compound & space group & system & functional & remark & principal ²⁹Si hyperfine value (smallest in size) [MHz] & principal ²⁹Si hyperfine value (middle in size) [MHz] & principal ²⁹Si hyperfine value (largest in size) [MHz] \\
\hline
diamond cubic Si & Fd-3m & interstitial Hf, charge 0, spin 1, about C3v symmetry, nucleus: Si with 4 Si at 2.34 to 2.46 Å and 1 Hf at 2.77 Å, 2.77 Å from the atom with the most spin, mean of 3 alike & HSE06 & the ground state is unsure; sensitive to the k-mesh; the isotropic part lacks core polarization & 3.06 & 3.96 & -13.9 \\